MS1 run on TiCrC (R3m), neutral interstitial chromium, 36-atom supercell finished: DOS within ~0.4 eV of EF = 0.761 states/eV per atom
r2SCAN run on Mg2TiPd9 (P4/mmm), neutral Pd vacancy (site 2 of 4), 48-atom cell finished: DOS within ~0.4 eV of EF = 0.772 states/eV per atom
PBEsol run on D022 vanadium trialuminide, cobalt incorporated on the aluminum sublattice (site 2 of 2), on 1 of 27 sublattice sites (remark: doubtful: the average over energy may be far from the value at the Fermi level itself, and can even change the other way) finished: DOS within ~0.4 eV of EF = 0.481 states/eV per atom
PBEsol run on TiVCSi (Pmm2) finished: DOS within ~0.4 eV of EF = 0.648 states/eV per atom
HSE06 run on Rh2NiInC (P4/mmm), neutral vacant nickel site, 30-atom supercell finished: DOS within ~0.4 eV of EF = 0.280 states/eV per atom
PBEsol run on SbTe5 (P2/m), neutral antisite tellurium on the antimony sublattice, 48-atom supercell finished: DOS within ~0.4 eV of EF = 0.465 states/eV per atom
BEEF-vdW run on RuCu3Al8 (Pm-3m), neutral vacant aluminum site, 24-atom supercell finished: DOS within ~0.4 eV of EF = 0.421 states/eV per atom
MS-PBEl run on Lu3Ni2PdPb3 (P-62m) finished: DOS within ~0.4 eV of EF = 0.444 states/eV per atom
r2SCAN run on Sc4SbS2 (Cmcm) finished: DOS within ~0.4 eV of EF = 0.547 states/eV per atom, GH = 47.70 GPa, E_Hill = 121.9 GPa, νH = 0.278, vL (polycrystal) = 6.038 km/s, isotropic aggregate VS = 3.350 km/s
r2SCAN run on A15 elemental tantalum (remark: doubtful: the average over energy may be far from the value at the Fermi level itself, and can even change the other way) finished: DOS within ~0.4 eV of EF = 0.938 states/eV per atom
rVV10 run on Hf3Te2 (I4/mmm), titanium incorporated on the hafnium sublattice (10-fold site), 6.67% Ti-doped finished: DOS within ~0.4 eV of EF = 0.690 states/eV per atom
r2SCAN+SOC run on ordered Zr2CTe0.5Se0.5 (P-6m2) finished: DOS within ~0.4 eV of EF = 0.240 states/eV per atom
r2SCAN run on MgNiAu6 (P4/mmm), neutral antisite gold on the nickel sublattice, 32-atom supercell finished: DOS within ~0.4 eV of EF = 0.394 states/eV per atom
mBEEF run on Pd4Cu3InSn (Cm) finished: DOS within ~0.4 eV of EF = 0.328 states/eV per atom
r2SCAN run on Ru3PdAl4 (Pmmm) finished: DOS within ~0.4 eV of EF = 0.468 states/eV per atom
PBEsol run on BaAu2GaSi (P4/nmm), neutral Si vacancy, 30-atom cell finished: DOS within ~0.4 eV of EF = 0.448 states/eV per atom
HISS run on V3W3Mo (P-1), titanium incorporated on the molybdenum sublattice, on 1 of 4 sublattice sites finished: DOS within ~0.4 eV of EF = 0.638 states/eV per atom
AM05+U run on Ti3Co (Cmcm), neutral O interstitial, 24-atom cell finished: DOS within ~0.4 eV of EF = 1.139 states/eV per atom
r2SCAN+rVV10 run on HfTaS2Te2 (P3m1), neutral vacant tellurium site (next to 3 Ta), 24-atom supercell finished: DOS within ~0.4 eV of EF = 0.331 states/eV per atom
mBEEF run on Pd6AuCu2Sn3 (Pmmm), neutral antisite copper on the tin sublattice (next to 2 Au, 2 Cu and 8 Pd), 24-atom supercell finished: DOS within ~0.4 eV of EF = 0.331 states/eV per atom
PBEsol run on VNi2Al3 (P4/mmm) finished: DOS within ~0.4 eV of EF = 0.519 states/eV per atom
PBEsol run on hexagonal Ti3Sn, cadmium incorporated on the tin sublattice, on 1 of 6 sublattice sites finished: DOS within ~0.4 eV of EF = 1.196 states/eV per atom
WC run on MoPt6Pd (P4/mmm), neutral antisite palladium on the molybdenum sublattice, 32-atom supercell finished: DOS within ~0.4 eV of EF = 1.087 states/eV per atom
HSE06 run on MgZrRuRh (P4mm), tin incorporated on the magnesium sublattice, on 1 of 8 sublattice sites finished: DOS within ~0.4 eV of EF = 0.307 states/eV per atom
HSEsol run on VCr3 (P4/mmm) finished: DOS within ~0.4 eV of EF = 0.418 states/eV per atom
r2SCAN run on NbCrNi14 (P4/mmm), neutral antisite niobium on the nickel sublattice (site 5 of 5), 32-atom supercell finished: DOS within ~0.4 eV of EF = 1.061 states/eV per atom, DOS spin polarization near EF = -26.15 %, largest single-site spin moment (m_max) = 2.632 μ_B
BEEF-vdW run on YPtAg (P2_1/m) finished: DOS within ~0.4 eV of EF = 0.471 states/eV per atom
r2SCAN run on Nb2CSi (P63/mmc) finished: DOS within ~0.4 eV of EF = 0.350 states/eV per atom
r2SCAN+rVV10 run on Hf3Si2 (P4/mbm), copper incorporated on the hafnium sublattice (6-fold site), on 1 of 18 sublattice sites finished: DOS within ~0.4 eV of EF = 0.561 states/eV per atom
PBEsol run on Co2AlSi (Fm-3m), arsenic incorporated on the silicon sublattice, on 1 of 8 sublattice sites finished: DOS within ~0.4 eV of EF = 0.466 states/eV per atom, DOS spin polarization near EF = 9.57 %, total spin magnetic moment of the cell = 9.834 μ_B, largest single-site spin moment (m_max) = 0.668 μ_B
r2SCAN run on Ag5CuAl4 (Pm) finished: DOS within ~0.4 eV of EF = 0.251 states/eV per atom
rVV10 run on FeCoNi3Pt3 (C2/m) finished: DOS within ~0.4 eV of EF = 1.199 states/eV per atom, DOS spin polarization near EF = -55.28 %, largest single-site spin moment (m_max) = 2.958 μ_B